formula & space group & system & theory & frequency below which heat is carried in 100 nm grains (50%) [cm-1] & frequency below which heat is carried in 100 nm grains (90%) [cm-1] \\
\hline
Ga2TeS4 & I4/m & 600 K & r2SCAN+rVV10 & 58 & 142 \\
CaY2Te4 & Imma & at 600 K & r2SCAN+rVV10 & 47 & 114 \\
RhIn3 & P42/mnm & at 300 K & r2SCAN & 49 & 162 \\
Ca3PbH2 & Cmcm & at 300 K & r2SCAN & 51 & 208 \\
grattarolaite (Fe3O7P) & - & 300 K & r2SCAN+U & 84 & 239 \\
KNiAsO4 & R-3 & at 300 K & r2SCAN+U & 63 & 168 \\
WLa2BaO7 & P21/c & 300 K & r2SCAN & 48 & 160 \\
ZnTbRbTe3 & Cmcm & 300 K & r2SCAN+rVV10 & 36 & 89 \\
Ga2Cu2TeS3 & C2 & 300 K & r2SCAN & 49 & 112 \\
Ca2MgSb2 & Cmc21 & at 300 K & r2SCAN+rVV10 & 46 & 107 \\
KHoP4O12 & C2/c & at 300 K & r2SCAN & 63 & 463 \\
MgAl2S4 & R-3m & at 300 K & r2SCAN+rVV10 & 116 & 192 \\
Fe2Ba2LiN3 & C2/c & 600 K & r2SCAN & 53 & 160 \\
In4MnMgS8 & R3m & 600 K & r2SCAN & 42 & 102 \\
CrGaSbO6 & P42nm & 600 K & r2SCAN+U & 111 & 273 \\
AlYbO3 & Pnma & 300 K & r2SCAN & 84 & 412 \\
Y2CeK3Se6 & C2/m & 600 K & r2SCAN+rVV10 & 66 & 131 \\
Sr7HfB6O18 & R-3 & 300 K & r2SCAN & 45 & 174 \\
InGaAsP & R3m & at 600 K & r2SCAN+rVV10 & 61 & 128 \\
Y3ONTe2 & Pnma & 600 K & r2SCAN & 57 & 202 \\
hexagonal LaCl3 & P63/m & at 300 K & r2SCAN+rVV10 & 57 & 166 \\
CaGa2O4 & Fd-3m & at 300 K & r2SCAN & 81 & 241 \\
double perovskite MnNiY2O6 & - & 600 K & r2SCAN+U & 87 & 272 \\
K2Mn3V2O8(CO3) & P63/m & at 600 K & r2SCAN+U & 65 & 285 \\